Simulation summary

According to PBEsol, triclinic Au2GeBi2 (P-1, triclinic) has a volume per atom of 22.9 Å^3/atom.